* an O vacancy with added H near the interface of amorphous Al2O3 on amorphous SiO2, 1.2 Å into the amorphous Al2O3 from interface 1: HISS (remark: one site in one model; a metastable level in HSE06; the glass itself may hold the carrier; the same calculation in HSE06 missed its lab check) transition level above valence band of amorphous Al2O3 (+1/0) 5.91 eV